First-principles data

1. CGa3N3Si [Pm, #6]: HSE06 calculated smallest direct gap 3.867 eV